Simulation summary

HSE run on intermetallic CrMg₆ (Fm3̄m) (remark: not the ground state) finished: net magnetization = 0.6 μ_B/atom
PBEsol+SOC run on intermetallic PtNi (Pmmn), +2% uniaxial deformation along [001] finished: net magnetization = 0.5 μ_B/atom; vs experimental value: unstrained PtNi (disordered, Fm-3m): saturation moment per atom 0.25 μB (disordered, vibrating sample magnetometer)
GGA-PBEsol run on copper titanium oxide CuTiO₃ (Pnma) finished: net magnetization = 0.2 μ_B/atom
GGA-PBEsol run on β-CoB₄O₇, FM state finished: net magnetization = 0.2 μ_B/atom
HISS run on intermetallic Ru₄CoAu₄ (I4/mmm), (100) in-plane biaxial strain of -1.2% finished: net magnetization = 1.2 μ_B/atom
AM05 run on intermetallic Co₃Pt₂ (P3̄m1) finished: net magnetization = 1.1 μ_B/atom
PBEsol+SOC run on FeNi7B4 (Cmm2), +4.5% shear strain between [001] and [010] finished: net magnetization = 0.2 μ_B/atom
r2SCAN+rVV10 run on silver molybdenum bromide Ag₂MoBr₆ (R3̄), +0.5% uniaxial deformation along [112̄0] finished: net magnetization = 0.2 μ_B/atom